Calculated properties

When Sc2ZrN (space group Immm) is calculated with DFT-r2SCAN (remark: elastically unstable), the stiffness coefficient c44 is 80.8 GPa, the stiffness coefficient c55 is -9.1 GPa and the stiffness coefficient c66 is 78.5 GPa.

We ran r²SCAN with spin–orbit coupling on NaMgInCl6 (space group P-31c) and found that its r²SCAN bandgap including SOC is 4.40 eV.